A neutral Ti-on-Sb antisite in TiCu2Sb (space group P4/mmm) (32-atom cell) was studied in HSE06, where its electronic DOS in a window of about ±0.4 eV centered on the Fermi energy equals 0.474 states/eV per atom.

Within r2SCAN, a neutral vanadium antisite on the Ta site (site 3 of 3) in N<sub>6</sub>NbTa<sub>4</sub>V (space group P-6, hexagonal) (supercell of 36 atoms) is found to have an electronic DOS in a window of about ±0.4 eV centered on the Fermi energy of 0.178 states/eV per atom.